Calculated properties

Sr3IrSb3 (space group C2/m), Sb-121 Mossbauer data
functional: r2SCAN+rVV10
mean isomer shift δ with respect to InSb: 0.90 mm/s

Ba4IrI2Br (space group P2/m)
functional: r2SCAN+rVV10
bandwidth of hyperbolic dispersion: 0.53 eV
avg. Im ε_inter for λ from 800 to 2500 nm: 3.5

Mg3Au4Ga7 (space group C2/m)
functional: r2SCAN
ε2 at 3 eV excluding the intraband (Drude) term: 12
ε2 at 5 eV excluding the intraband (Drude) term: 3.2

SrMgAuZn2 (space group Imm2)
functional: r2SCAN
stiffness coefficient c44: 28.8 GPa
stiffness coefficient c55: 28.5 GPa
stiffness coefficient c66: 24.5 GPa

CoPd2Al8 (space group C2/m)
functional: r2SCAN
bandwidth of hyperbolic dispersion: 0.00 eV
avg. Im ε_inter for λ from 800 to 2500 nm: 35

GaOF (space group Pmmn)
functional: r2SCAN+rVV10
stiffness coefficient c44: 29.3 GPa
stiffness coefficient c55: 38.2 GPa
stiffness coefficient c66: 114 GPa

Ag2CuPO4 (space group P1)
functional: r2SCAN shifted to the HSE06 gap
theoretical absorption edge offset above Eg: 0.59 eV
direct absorption edge (α = 10 μm⁻¹): 2.84 eV
absorption coefficient at 589 nm from direct transitions: 0.00 per μm
ideal solar cell efficiency for a 0.5 μm thick absorber with direct absorption only: 12.2 %

YPd5In2 (space group I4/mmm)
functional: r2SCAN
ε2 at 3 eV excluding the intraband (Drude) term: 16
ε2 at 5 eV excluding the intraband (Drude) term: 8.0

CsNaH2 (space group P4/nmm)
functional: HSE06
theoretical smallest direct band-gap energy Eg,dir: 4.05 eV
theoretical band gap with SOC: 3.69 eV

GdAl3C3 (space group P6_3/mmc)
functional: r2SCAN
(ρλ)_max (worst transport axis): 307 ×10⁻¹⁶ Ω m²
spin polarization P of the electric current: 100 %

AgPt(SO4)2 (space group C2/m)
functional: r2SCAN
O 2p PDOS per atom integrated over occupied states: 4.8
O 2p-band center vs. VBM (occupied states): -4.46 eV

KAcCuO3 (space group C2/m)
functional: r2SCAN+U
distance to the convex hull: 6 meV atom⁻¹
crystal density: 6.40 g/cc
formation energy with SOC: -2.214 eV per atom

BaCN2 (space group R-3m)
functional: r2SCAN
avg. Bader charge (Ba): 1.61 e
avg. Bader charge (C): 1.66 e
avg. Bader charge (N): -1.64 e

Li4PtGaO6 (space group C2)
functional: HSE06
largest unsigned sphere-projected magnetic moment among platinum sites: 0.38 μB
largest unsigned sphere-projected magnetic moment among oxygen sites: 0.14 μB

BaTiO3 (space group Amm2)
functional: r2SCAN
magnitude of e²qQ/h at the Ti site: 9.01 MHz
highest nuclear quadrupole resonance frequency of titanium: 1.84 MHz

Rb3K3NiBr8 (space group R-3m)
functional: r2SCAN+U+rVV10 shifted to the HSE06 gap
long-wavelength limit of the optical refractive index n∞: 1.62
optical dielectric constant: 2.63
index of refraction n for 589 nm light: 1.65
optical anisotropy Δn in the long-wavelength limit: 0.004
birefringence at a wavelength of 589 nm: 0.004
Abbe value: 32